First-principles data

DFT (PBE) gives a (001)-oriented slab of Fe<sub>4</sub>Ni (approximately 7 Å thick, with Ru on the outermost Fe sites) an electronic density of states near the Fermi level (within about 0.2 eV) of 1.652 states/eV per atom, a spin polarization near E<sub>F</sub> of -13.50 % and a highest spin moment of any atom of 2.402 μ_B.

DFT (PBEsol) predicts that a (100)-oriented slab of ordered Hf<sub>0.5</sub>Ti<sub>0.5</sub>Si (approximately 7 Å thick, indexed in the ordered unit cell, with Ta on the outermost Ti sites) has an electronic density of states near the Fermi level (within about 0.2 eV) of 0.620 states/eV per atom.

WC gives the (111) surface of Au3Cu (space group Pm-3m) (9.2 Å film) (remark: doubtful) an electronic density of states near the Fermi level (within about 0.2 eV) of 0.247 states/eV per atom.

DFT (PBEsol) predicts that MnCoAl<sub>2</sub> (space group P4/mmm) has an electronic density of states near the Fermi level (within about 0.2 eV) of 0.470 states/eV per atom, a Fermi-surface average of v<sub>F</sub> of 3.628 10⁵ m/s, a spin polarization near E<sub>F</sub> of -3.20 % and a highest spin moment of any atom of 2.111 μ_B.

RPBE gives the PbBi(001) surface (space group Fm-3m) (d<sub>slab</sub> = 16.0 Å) an electronic density of states near the Fermi level (within about 0.2 eV) of 0.733 states/eV per atom.

PW91 gives a (111)-oriented slab of Fe (approximately 8 Å thick, with Ag on the outermost Fe sites) an electronic density of states near the Fermi level (within about 0.2 eV) of 0.853 states/eV per atom, a spin polarization near E<sub>F</sub> of -1.79 % and a highest spin moment of any atom of 2.573 μ_B.

DFT (PBEsol) predicts that a (101)-oriented slab of Ta<sub>2</sub>Si (approximately 10 Å thick, with Ni on the outermost Si sites) has an electronic density of states near the Fermi level (within about 0.2 eV) of 1.018 states/eV per atom.

DFT-LDA predicts that the MnPBr(100) surface (space group Pca2<sub>1</sub>) (d<sub>slab</sub> = 5.8 Å) (remark: not the ground state; doubtful) has an electronic density of states near the Fermi level (within about 0.2 eV) of 0.578 states/eV per atom and a spin polarization near E<sub>F</sub> of -33.01 %.

DFT (PBE) predicts that a (110) film of CoFe (about 12 Å thick, with Pt for the outermost Fe) has an electronic density of states near the Fermi level (within about 0.2 eV) of 0.789 states/eV per atom, a spin polarization near E<sub>F</sub> of -43.81 % and a highest spin moment of any atom of 2.712 μ_B.

DFT-LDA gives the In<sub>2</sub>Bi(10-10) surface (space group P6<sub>3</sub>/mmc) (d<sub>slab</sub> = 9.5 Å) (remark: doubtful) an electronic density of states near the Fermi level (within about 0.2 eV) of 0.555 states/eV per atom.

DFT (PBEsol) gives the (110) surface of Heusler LiAg2Sn (space group Fm-3m) (9.3 Å film) an electronic density of states near the Fermi level (within about 0.2 eV) of 0.286 states/eV per atom.

DFT (PBEsol) predicts that the (11-20) surface of ZnAl3C3 (space group R3m) (8.4 Å film) has an electronic density of states near the Fermi level (within about 0.2 eV) of 0.394 states/eV per atom.

r2SCAN meta-GGA predicts that the Hf<sub>2</sub>V<sub>2</sub>CN<sub>3</sub>(010) surface (space group C2/m) (d<sub>slab</sub> = 4.6 Å) has an electronic density of states near the Fermi level (within about 0.2 eV) of 0.680 states/eV per atom.

DFT (PBE) predicts that a (001)-oriented slab of ScAu<sub>2</sub> (approximately 13 Å thick, with Ag on the outermost Au sites) (remark: doubtful) has an electronic density of states near the Fermi level (within about 0.2 eV) of 0.579 states/eV per atom.

r2SCAN meta-GGA predicts that the TaWMo<sub>2</sub>(010) surface (space group Cmm2) (d<sub>slab</sub> = 6.8 Å) has an electronic density of states near the Fermi level (within about 0.2 eV) of 0.886 states/eV per atom.

DFT (PBEsol) predicts that the Hf<sub>2</sub>TaC<sub>3</sub>(001) surface (space group I4/mmm) (d<sub>slab</sub> = 6.9 Å) has an electronic density of states near the Fermi level (within about 0.2 eV) of 0.256 states/eV per atom.

DFT (PBE) predicts that CdSn<sub>2</sub>Te<sub>3</sub> (space group P-3m1) (remark: doubtful) has an electronic density of states near the Fermi level (within about 0.2 eV) of 0.087 states/eV per atom.

DFT (PBE) predicts that the (110) surface of MoGeSi (space group I4mm) (6.8 Å film) has an electronic density of states near the Fermi level (within about 0.2 eV) of 0.679 states/eV per atom.

DFT (PBEsol) predicts that the (11-20) surface of Cd2SSe (space group R-3m) (5.9 Å film) (remark: doubtful) has an electronic density of states near the Fermi level (within about 0.2 eV) of 0.344 states/eV per atom.

rev-vdW-DF2 predicts that a nanosheet of monoclinic NbWTe4 (space group Cm) (N = 2 layers) has an electronic density of states near the Fermi level (within about 0.2 eV) of 0.531 states/eV per atom.

DFT (PBE) gives the VSi<sub>2</sub>(001) surface (space group Fddd) (d<sub>slab</sub> = 12.5 Å) an electronic density of states near the Fermi level (within about 0.2 eV) of 0.725 states/eV per atom.

r2SCAN meta-GGA gives the (010) surface of Hf2TiCN2 (space group Imm2) (6.8 Å film) an electronic density of states near the Fermi level (within about 0.2 eV) of 0.273 states/eV per atom.

DFT (PBE) gives the (010) surface of CoNiGe2 (space group Pmc21) (5.9 Å film) an electronic density of states near the Fermi level (within about 0.2 eV) of 0.463 states/eV per atom.

DFT (PBE) gives the NbMoN<sub>2</sub>(11-20) surface (space group P-6m2) (d<sub>slab</sub> = 4.3 Å) an electronic density of states near the Fermi level (within about 0.2 eV) of 0.704 states/eV per atom.